DFT results

According to DFT-HSE06, Li2MgSnTe4 in I-42m has a computed least direct gap of 1.84 eV. At the r2SCAN+rVV10 level, CaZn<sub>2</sub>Sb<sub>2</sub> in P-3m1 shows a density of 5.48 g/cm³, an energy above competing phases of -40 meV/atom and a cohesive energy of 2.79 eV/atom. According to r2SCAN+rVV10, from the optical spectrum, Rh<sub>3</sub>InPb<sub>2</sub> in P-6m2 (wavelength: 633, thickness: 10) has a plasma energy of the free electrons of 4.49 eV. At the r2SCAN+U level, Li3UO4 in C2/m shows a volume of 11.1 Å³ per atom. At the DFT-HSE06 level, NaCaBi in Pnma shows a computed band gap of 0.81 eV. According to DFT-PBEsol, Rb<sub>2</sub>AuTl in Fm-3m has a formation energy of 0.12 eV per atom. At the DFT-r2SCAN level, NaScF<sub>4</sub> in I4<sub>1</sub>/a shows a density of 3.38 g/cm³ and a cohesive energy of 5.25 eV/atom. According to r2SCAN, with a core hole, LaNiGe in P63/mmc (element: Ni) has a mean Ni 2p3/2 binding energy with a core hole of 852.07 eV and a range of the Ni 2p3/2 binding energies over the sites of 0.00 eV. At the DFT-r2SCAN level, LiBa<sub>2</sub>Au in R3m shows a volume of 40.2 Å³ per atom. According to an independent-particle absorption spectrum (r2SCAN+rVV10, shifted to G0W0's gap), rhombohedral GeSe in R3m has a spread of the onset of absorption between polarisations of 0.06 eV, a limiting solar efficiency of a film 500 nm thick of 19.3 %, an absorption coefficient at 1064 nm of 5.14 per μm, a birefringence at 1064 nm of 0.413, a refractive index at 1064 nm of 5.60 and a computed height of the onset of absorption above the band gap of 0.12 eV. When GeSe (Pnma) is measured, the refractive index is 4.25 (at 589 nm). At the DFT-r2SCAN level, YZrN2 in P4/mmm shows a density of 6.55 g/cm³, an energy above competing phases of 60 meV/atom, a cohesive energy of 6.76 eV/atom and a states at Fermi level of 0.21 per eV per atom. At the the study of a defect (r2SCAN, against HSE06's band edges) level, Li on Mg's site in MgBe2P2 in P-3m1 shows a defect's formation energy in mid-gap, under the growth that favours it of -0.29 eV. According to r2SCAN, quasi-harmonic to first order, SrHgO2 in R-3m has a mean linear thermal expansion at 300 K by r2SCAN of 8.0 10⁻⁶/K, a mean linear thermal expansion from 300 to 1000 K by r2SCAN of 9.0 10⁻⁶/K, a mean Grüneisen parameter at 300 K by r2SCAN of 0.76 and a thermal pressure coefficient at 300 K by r2SCAN of 1.32 MPa/K. According to optB86b-vdW, HgAuF5 in P-1 has a formation energy of -1.26 eV per atom. At the r2SCAN+rVV10 level, LuSi<sub>2</sub> in P6/mmm shows a magnetic moment of 0.00 μB per atom. At the DFT-r2SCAN level, Zr2NbO2N3 in Cmcm shows a magnetic moment of 0.00 μB per atom. At the DFT-r2SCAN level, Pd<sub>3</sub>Ga in I4/mcm shows a density of 10.95 g/cm³, an energy above competing phases of 15 meV/atom, a cohesive energy of 4.28 eV/atom and a states at Fermi level of 0.50 per eV per atom. According to GW (G0W0 from r2SCAN), BaCN<sub>2</sub> in I4/mcm (start: r²SCAN) has a computed band gap of 4.66 eV. According to Boltzmann equation in r2SCAN, BaNiF6 in R-3 (temperature: 300) has a mean lattice thermal conductivity at 300 K by the Boltzmann equation in r2SCAN of 3.23 W/(m K) and a share of the lattice thermal conductivity that is tunnelling between modes at 300 K by the Boltzmann equation in r2SCAN of 5 %. At the DFT-r2SCAN level, HgZnI<sub>4</sub> in C2/c shows a hole mass in the heaviest direction of 2.48 mₑ, a holes' distance to the next band at their edge of 0.02 eV, an electrons' least distance to the next band, among the states near their edge of 0.16 eV, a holes' least distance to the next band, among the states near their edge of 0.00 eV, a distance from the electrons' edge to the other spin's of 0.00 eV and a distance from the holes' edge to the other spin's of 0.00 eV. According to r2SCAN+rVV10, RaPoO<sub>3</sub> in P2<sub>1</sub>/c has a volume of 17.8 Å³ per atom. According to DFT-r2SCAN, Sc2TiO5 in Cmcm has a magnetic moment of 0.00 μB per atom. At the DFT-r2SCAN level, Rb<sub>2</sub>PtC<sub>2</sub> in P-3m1 shows a density of 4.93 g/cm³, an energy above competing phases of -49 meV/atom and a cohesive energy of 4.64 eV/atom. According to DFT-r2SCAN, rutile TiO2 in P42/mnm has an electronic permittivity of 7.00. Experiment gives it an electronic permittivity of 7.3 (rutile, square of refractive index). According to DFT-r2SCAN, NaScTi<sub>2</sub>O<sub>6</sub> in Pm has a volume of 10.4 Å³ per atom. At the r2SCAN+rVV10 level, CdSb<sub>2</sub>S<sub>3</sub>Br<sub>2</sub> in P-3m1 shows a hole mass in the heaviest direction of 37.94 mₑ, a holes' distance to the next band at their edge of 1.11 eV, an electrons' least distance to the next band, among the states near their edge of 0.87 eV, a holes' least distance to the next band, among the states near their edge of 0.38 eV and a mean electron mass within the layers of 0.17 mₑ. At the DFT-PBE level, LiRh6BP3 in P-6m2 shows a density of 8.31 g/cm³, an energy above competing phases of 74 meV/atom, a cohesive energy of 5.41 eV/atom and a states at Fermi level of 0.39 per eV per atom. According to DFT-PBEsol, Li<sub>5</sub>Tl<sub>2</sub> in R-3m has a phonon-limited resistivity at 300 K of 18.4 μΩ cm. According to DFT-r2SCAN, Cd<sub>3</sub>ZnGe<sub>4</sub>O<sub>12</sub> in R-3 has an electron effective mass of 0.25 electron masses. According to the Wannier-Mott model (on r2SCAN's masses and permittivity), RbAu in P212121 has a radius of the exciton by the Wannier-Mott model of 13.1 Å and a binding energy of the exciton by the Wannier-Mott model of 0.073 eV. According to at 0 K, r2SCAN, RbNaNb2O6 in P4mm has a largest clamped Pockels coefficient r of 27.94 pm/V, a largest clamped n³r of 219.1 pm/V and a clamped n³r over the permittivity along the field in the best direction of 7.20 pm/V. At the DFT-HSE06 level, KNaNb2N4 in I-4 shows a formation energy of -0.82 eV per atom.